First-principles data

Compound & Symmetry & Theory & Result \\
\hline
GeI$_{8}$In$_{2}$ & C2/m & r2SCAN+rVV10 & E$_{form}$ -0.50 eV per atom \\
FeO$_{6}$SbV & P4$_{2}$nm & r2SCAN+U & maximum local magnetic moment 4.01 Bohr magnetons; spontaneous magnetization 0.00 T; energy by which FM order is favored over the best competing order -27 meV per magnetic atom \\